Calculated properties

When a gallium dangling bond back-bonded to three nitrogen atoms near the interface of SiO2 on polar GaN faces (0.7 Å into the GaN from interface 1, the Ga face, (0001), of GaN against SiO2, total charge 0, reaction: among the atoms of Ga-F + H2O, a step that breaks Ga-F, Ga-O and Ga-O and forms Ga-O, Ga-O and Ga-F) is calculated with DFT (r2SCAN) (remark: one path at one site in one model; not checked against measurements), the energy change of the reaction (products minus reactants) is -1.46 eV.
When a Si dangling bond (backed by two Si and one Ge, a centre of the Pb family) near the interface of SiO2 on Si0.5Ge0.5(001) pseudomorphic to Si (0.9 Å into the Si0.5Ge0.5 from interface 1, total charge 0, reaction: Si• + HF → Si-F + H) is calculated with RPBE (remark: one path at one site in one model; the released atom ends up bonded, not free; an end point may not be fully relaxed; the path dips below its end; not checked against measurements), the energy change of the reaction (products minus reactants) is -0.02 eV.